optB88-vdW//rev-vdW-DF2 predicts that the reaction Al(iPr-amd)(C2H5)* → Al(C2H5)* + iPr-amd* on Al/Cu-terminated θ-CuAl2(101) (iPr-amd: N,N'-diisopropylacetamidinate) (remark: the same calculation in rev-vdW-DF2 missed its lab check; a much lower path may exist; DFT didn't follow the whole path) has a transition-state energy relative to the adsorbed reactant of 1.20 eV.
PBEsol on HSE06 geometries gives the complex formed by calcium at the aluminum position and lithium at the aluminum position (Ca_Al–Li_Al) in wurtzite aluminum nitride (charge -2, spin 1/2, about Cs symmetry, nucleus: Al with 4 N at 1.86 to 1.90 Å, 4.5 Å from the atom with the most spin, mean of 2 alike) an e²qQ/h of ²⁷Al of 2.93 MHz and an atomic spin population (Voronoi partitioning) of 0.003 electrons.
r²SCAN + one-dimensional multiphonon theory with HSE06 coupling predicts that the complex formed by sulfur at the carbon position and a vacancy on the carbon sublattice (S_C–V_C) in 4H-silicon carbide (P6_3mc, hexagonal) (on the hexagonal site of C and the quasi-cubic site of C, net spin 0 μB at charge +2 and 1 μB at charge +1) (remark: such values missed their lab check badly, and real capture can be far faster) has a direct NMP hole capture cross section, 300 K, charge state +1 of 3.8e-18 cm².
ωB97M-V/C-PCM//B3LYP-D4 predicts that aqueous-phase acidic hydrolysis of the silicon–nitrogen bond by H3O⁺ in silicon nitride modeled as the SiF3-N(SiH3)2 cluster (1 further explicit water, etchant at 1 mol/L, associative path) (remark: this method missed its lab check; the change with temperature is unreliable; with so few waters the barrier may be far off; ωB97M-V's Si-N barriers are far below those from measured etch rates) has a log10 of the pseudo-first-order Eyring rate constant per bond in s⁻¹ at 80 °C and 1 mol/L etchant of -3.4 and a log10 of the pseudo-first-order Eyring rate constant per bond in s⁻¹ at 160 °C and 1 mol/L etchant of -1.8.
DFT-PBEsol predicts that the band of the antisymmetric C-H stretch of CH3 bonded to Si (6 modes per cell) at the reacting site after the step N-H* + SiMe3(NMe2) → N-SiMe3* + HNMe2 on β-Si3N4(10-10) with 4.5 NH2 and 4.5 NH per nm² (1.3 nm² cell) (remark: such values missed their lab check in r2SCAN+rVV10; the product may have lower forms) has an intensity-weighted centroid of the harmonic frequencies of 3033 cm^-1.
r²SCAN+rVV10 gives the reaction Al-O + H2O → Al-OH + H-O of one molecule with one Al-O bond in a-LaAlO3 (at one 1.71 Å bond picked for a low transition state, with the attacked Al bonded to 4 O, and the leaving O to 1 Al and 2 La at angles of 128° and 130° to the bond, in the product) (remark: a learned potential made the glass; other bonds change too; the attacked bond doesn't fully break) an interatomic distance from the attacked Al center to the leaving-group O of 1.82 Å, a distance between the attacked Al and the O of the molecule of 1.86 Å, an interatomic distance between the reacting molecule's O and the migrating H of 3.31 Å and a leaving O–transferred H separation of 0.99 Å.
harmonic transition-state theory on rev-vdW-DF2 predicts that the reaction TiCl4* + H* → TiCl3* + HCl* on Si-terminated C54-TiSi2(111) precovered with 17.6 H per nm² (1.36 nm² cell) (remark: this method missed its lab check on clean surfaces' barriers; the surface itself rearranges; the layer has a lower arrangement that the search missed; the barrier may be too high, as the path starts above the reactants' lowest state; the layer rearranges into a higher form than its reference, and a lower one may exist; the search may have missed a lower arrangement of the layer; may include a further rebuilding of the surface; may be too fast, as any rise to the separated fragments isn't counted) has a common logarithm of the rate constant of the forward reaction in s⁻¹ per site, at 200 °C and unit coverages of -7.0, a common logarithm of the rate constant of the forward reaction in s⁻¹ per site, at 300 °C and unit coverages of -3.4 and a common logarithm of the rate constant of the forward reaction in s⁻¹ per site, at 400 °C and unit coverages of -0.9.
DFT-r2SCAN gives a Ga atom (bonded to 5 O; 3.86 Å from the defect) at an O vacancy holding one H (charge +1; as H on metal; the missing O was bonded to 4 In; nearest metals In at 2.2 Å, In at 2.2 Å, In at 2.4 Å, In at 2.6 Å and In at 3.6 Å) in amorphous oxide of In and Ga in the atomic ratio 2:1 (remark: such values missed their lab check; a learned potential made the glass) a nuclear quadrupole coupling constant C_Q of ⁷¹Ga of -22.9 MHz and an EFG tensor asymmetry of 0.65.